DFT results

formula; space group; method; magneto-crystalline anisotropy energy density K_MCA [MJ/m³]; E_MAE [meV per magnetic atom]
CrZrTe4; P2/m; r2SCAN with spin–orbit coupling; 0.083; 0.089